BLYP run on BaSrZnTeO6 in Cm, No. 8 finished: ΔHf = -2.01 eV per atom
PBEsol+D3(BJ) run on SrPb3O4 in I4mm, No. 107 (remark: doubtful: it includes the strain energy of another functional's geometry) finished: ΔHf = -1.48 eV per atom
mBEEF run on Mg2Hf4CN in P-3m1 finished: ΔHf = -0.72 eV per atom
DFT-HSE06 run on BaHfN2 in P4/nmm, No. 129 finished: ΔHf = -1.40 eV per atom
DFT-r2SCAN run on Pd2GeSi in Pmc21, No. 26 finished: ΔHf = -0.46 eV per atom
DFT-HSE06 run on TaPt in P4/mmm, No. 123 (remark: doubtful: it includes the strain energy of another functional's geometry) finished: ΔHf = -0.76 eV per atom
PET-OMat-S (machine-learned potential) run on Ag9Li in P4/mmm, No. 123 finished: ΔHf = -0.04 eV per atom
PET-OMat-S (machine-learned potential) run on BeAu2SnS4 in I-4, No. 82 finished: ΔHf = -0.30 eV per atom
AM05 run on RbTlPdF3Br in Pm, No. 6 finished: ΔHf = -1.55 eV per atom
r2SCAN+D3(BJ) run on CsRbK2Se2 in P4mm finished: ΔHf = -1.30 eV per atom
PET-OMAD-S (machine-learned potential) run on Cu2TlBSe4 in I-4 finished: ΔHf = -0.14 eV per atom
DFT-PBEsol run on Cs6OPo2 in P-3m1 finished: ΔHf = -1.00 eV per atom
vdW-DF3-opt2 run on Rh3Al in P4/mbm, No. 127 finished: ΔHf = -0.47 eV per atom
optB88-vdW run on CaGa2Se4 in I422, No. 97 finished: ΔHf = -1.05 eV per atom